the reaction SiF* → F* + Si* on Si-terminated tetragonal WSi2(112) precovered with 16.9 Si per nm², 1.24 nm² cell by harmonic transition-state theory on optB88-vdW//rev-vdW-DF2 (remark: the same calculation in rev-vdW-DF2 missed its lab check on clean surfaces' barriers; the surface itself rearranges; the layer rearranges into a lower form than its reference; the layer has a lower arrangement that the search missed; counts from the reactant's rearranged layer) => log10 of the forward rate constant in s⁻¹ at 200 °C -2.6, log10 of the forward rate constant in s⁻¹ at 300 °C 0.1, log10 of the forward rate constant in s⁻¹ at 400 °C 2.0
step in which adsorbed Pt(CH2CHCH2)2 and adsorbed O react to give adsorbed Pt(CH2CHCH2)(CH2CHCH) and adsorbed OH on Pt(111) by harmonic transition-state theory on optB88-vdW//rev-vdW-DF2 (remark: the same calculation in rev-vdW-DF2 missed its lab check on barriers) => base-10 logarithm of the per-site forward rate constant in s⁻¹ at 200 °C and unit coverages 0.9, base-10 logarithm of the per-site forward rate constant in s⁻¹ at 300 °C and unit coverages 3.2, base-10 logarithm of the per-site forward rate constant in s⁻¹ at 400 °C and unit coverages 4.8, lg(k_rev/s⁻¹) at 300 °C, site-normalised, unit coverages 3.3
the reaction HCOOH* → COOH* + H* on Ru(0001) precovered with 2.9 CH2CHCH2 per nm², 1.02 nm² cell by harmonic transition-state theory on r2SCAN+rVV10//rev-vdW-DF2 (remark: the same calculation in rev-vdW-DF2 missed its lab check on clean surfaces' barriers) => log10 of the forward rate constant in s⁻¹ at 200 °C 12.4, log10 of the forward rate constant in s⁻¹ at 300 °C 12.5, log10 of the forward rate constant in s⁻¹ at 400 °C 12.5, lg(k_rev/s⁻¹) at 300 °C, site-normalised, unit coverages 3.4
step in which adsorbed CHC(O)CCHO and adsorbed O react to give adsorbed CC(O)CCHO and adsorbed OH on Ir(100) by harmonic transition-state theory on rev-vdW-DF2 (remark: this method missed its lab check on barriers; a lower minimum lies just before the saddle) => base-10 logarithm of the per-site forward rate constant in s⁻¹ at 200 °C and unit coverages 6.7, base-10 logarithm of the per-site forward rate constant in s⁻¹ at 300 °C and unit coverages 7.8, base-10 logarithm of the per-site forward rate constant in s⁻¹ at 400 °C and unit coverages 8.5
the reaction SiCl2(CH3)2* → SiCl2CH3* + CH3* on Cu(111) by harmonic transition-state theory on rev-vdW-DF2 (remark: this method missed its lab check on barriers) => log10 of the forward rate constant in s⁻¹ at 200 °C -13.0, log10 of the forward rate constant in s⁻¹ at 300 °C -8.4, log10 of the forward rate constant in s⁻¹ at 400 °C -5.2, lg(k_rev/s⁻¹) at 300 °C, site-normalised, unit coverages -4.3, base-10 logarithm of the reactive sticking coefficient at 300 °C -21.1
the reaction CHCHCHCH* → CHCHCH* + CH* on Al-terminated Ni2Al3(10-11) by harmonic transition-state theory on rev-vdW-DF2 (remark: this method missed its lab check on barriers) => log10 of the forward rate constant in s⁻¹ at 200 °C 4.6, log10 of the forward rate constant in s⁻¹ at 300 °C 6.1, log10 of the forward rate constant in s⁻¹ at 400 °C 7.2, lg(k_rev/s⁻¹) at 300 °C, site-normalised, unit coverages -6.6
elementary step Si3H8* → SiH3SiHSiH3* + H* on NiSi(111) (Ni/Si termination) precovered with 1.9 cyclopentadienyl (Cp) per nm², 1.54 nm² cell by harmonic transition-state theory on RPBE//rev-vdW-DF2 (remark: the saddle has no imaginary mode on a rigid slab; getting through the layer probably has a higher barrier; the reactant is unbound in this method, so this means little) => log10 of the forward rate constant in s⁻¹ at 200 °C 9.8, log10 of the forward rate constant in s⁻¹ at 300 °C 10.1, log10 of the forward rate constant in s⁻¹ at 400 °C 10.3
cleavage of CH3CHCH2NCH3* into CH3CHCHNCH3* and H* on the Al/Cu-terminated (101) surface of θ-phase CuAl2 by harmonic transition-state theory on r2SCAN+rVV10//rev-vdW-DF2 (remark: the same calculation in rev-vdW-DF2 missed its lab check on barriers; the surface itself rearranges) => log10 of the forward rate constant in s⁻¹ at 200 °C 1.8, log10 of the forward rate constant in s⁻¹ at 300 °C 3.9, log10 of the forward rate constant in s⁻¹ at 400 °C 5.4